Rb2AcNpO6 (space group Fm-3m); HSE06; calculated Eg (direct) 3.01 eV; calculated band gap in the presence of spin-orbit coupling 2.44 eV; calculated smallest same-k valence-to-conduction gap with SOC 2.48 eV
barium gadolinium niobate (space group #225); HSE06; calculated Eg (direct) 4.43 eV
Tl3Br7F (space group Cm); HSE06; calculated Eg (direct) 1.40 eV
SrCdOSe (space group #186); HSE06; calculated Eg (direct) 2.45 eV; calculated band gap in the presence of spin-orbit coupling 2.32 eV; calculated smallest same-k valence-to-conduction gap with SOC 2.32 eV
GaTiV3Se8 (space group R3m); HSE06; calculated Eg (direct) 0.86 eV
barium hafnium ruthenium oxide BaHfRuO6 (space group #149); HSE06; calculated Eg (direct) 1.29 eV
Ca2NiMnCm2O8 (space group #8); HSE06; calculated Eg (direct) 2.84 eV; calculated band gap in the presence of spin-orbit coupling 2.64 eV
barium thulium protactinium sulfide Ba2TmPaS6 (space group #14); r2SCAN+rVV10 (remark: 4f levels left out); calculated Eg (direct) 2.25 eV; calculated band gap in the presence of spin-orbit coupling 1.99 eV; calculated smallest same-k valence-to-conduction gap with SOC 2.03 eV
SrAs2S4 (space group #1); HSE06; calculated Eg (direct) 2.19 eV; calculated band gap in the presence of spin-orbit coupling 2.07 eV
rubidium sodium aluminum chloride RbNaAl2Cl8 (space group #148); HSE06; calculated Eg (direct) 6.94 eV; calculated band gap in the presence of spin-orbit coupling 6.91 eV
Cs3Mg2H7 (space group I4/mmm); r²SCAN; calculated Eg (direct) 3.97 eV
CdZnTeSe (space group R3m); HSE06; calculated Eg (direct) 1.65 eV; calculated band gap in the presence of spin-orbit coupling 1.38 eV; calculated smallest same-k valence-to-conduction gap with SOC 1.38 eV
β-lithium vanadyl phosphate; HSE06; calculated Eg (direct) 3.40 eV
La2SF4 (space group #136); HSE06; calculated Eg (direct) 5.17 eV; calculated band gap in the presence of spin-orbit coupling 5.17 eV
C12H12CrO6 (space group #146); HSE06; calculated Eg (direct) 4.40 eV; calculated band gap in the presence of spin-orbit coupling 4.39 eV
rubidium platinum hydride Rb2PtH2 (space group #139); r2SCAN+rVV10; calculated Eg (direct) 2.25 eV; calculated band gap in the presence of spin-orbit coupling 1.77 eV